Computed values

- BaMg$_{2}$Ga$_{2}$N$_{4}$ (space group Cm): HSE06 hybrid DFT (remark: without LO-TO splitting) top zone-centre optical mode 702 cm^-1
- Ba$_{3}$SrSc$_{2}$Ta$_{2}$O$_{12}$ (space group P4$_{2}$/mcm): r2SCAN meta-GGA (remark: without LO-TO splitting) top zone-centre optical mode 830 cm^-1
- Ga2Te (space group P42/ncm): r2SCANh (remark: without LO-TO splitting) top zone-centre optical mode 304 cm^-1
- Ba$_{2}$MoO$_{5}$ (space group P4mm): r2SCAN meta-GGA (remark: without LO-TO splitting) top zone-centre optical mode 772 cm^-1